DFT results

## ordered SnSSe₀.₅Te₀.₅ (space group P3m1), +2% (0001) biaxial strain
PBE+D3 results
cell volume per atom: 26.7 Å³ per atom

## HfZr₂NbO₈ (space group Pmm2)
PBE results
cell volume per atom: 11.3 Å³ per atom

## TiSi₂O₆ (space group C2)
PBE results
cell volume per atom: 15.3 Å³ per atom

## ZrTa₃Si₄ (space group Pmm2), P = 1.5 GPa
PBEsol results
cell volume per atom: 16.0 Å³ per atom